Computed values

Compound; Theory; Remark; Adatom migration barrier for hopping in the most favorable direction [eV]
isolated W adatom on Cu(111) whose top layer contains Pt at a fraction of 1/4; PBEsol; "not checked against measurements; the adatom is metastable, as it's lower once it enters or rearranges the surface; the added element's arrangement is assumed"; 0.131
individual Zr atom on the (111) surface of Al; PBEsol; the same calculation in r2SCAN+rVV10 missed its lab check on barriers; 0.140
a single V adatom on monolayer 1T-ZrS2; rev-vdW-DF2; the same calculation in r2SCAN+rVV10 missed its lab check on barriers; 1.048
a single Cr adatom on θ-TaN(0001), with a full layer of NH in the places of the next N; RPBE; "the same calculation in r2SCAN+rVV10 missed its lab check on barriers; the saddle is unconfirmed; an idealized termination"; 1.134